HSE06 predicts that HgInSb (space group C2/m, no. 12) (in the HgBiSb lattice) has an average DOS within approximately ±0.2 eV of the Fermi level of 0.431 states/eV per atom.